Calculated properties

Formula & Case & Theory & Surface energy σ [J m⁻²] \\
\hline
laurionite-type HPbOBr(100) & d_slab = 7.3 Å & PET-OMAD-S (machine-learned potential) & 0.30 \\